## orthorhombic AuC2N3 (Cmcm, no. 63)
rev-vdW-DF2 results
electron effective mass: 0.27 electron masses

## tetragonal GdMgAsO (P4/nmm, no. 129)
DFT (PBEsol) results
electron effective mass: 0.33 electron masses

## monoclinic RbInAs (C2/m, no. 12)
TM results
remark: doubtful
electron effective mass: 0.20 electron masses

## AlB2P2Sb (P3m1)
DFT (PBEsol) results
remark: doubtful: the gap is so narrow that the bands may be inverted
electron effective mass: 0.36 electron masses

## tetragonal scheelite lutetium niobate
r2SCAN meta-GGA results
remark: doubtful
electron effective mass: 2.32 electron masses

## hexagonal Al2CuAgO4 (P-6m2, no. 187)
DFT-LDA results
electron effective mass: 0.71 electron masses

## triclinic C4H5N3O5 (P-1, no. 2)
r²SCAN+D4 results
remark: doubtful
electron effective mass: 4.86 electron masses

## PbSnSeTe (P63mc)
rev-vdW-DF2 results
remark: doubtful: the gap is so narrow that the bands may be inverted
electron effective mass: 0.29 electron masses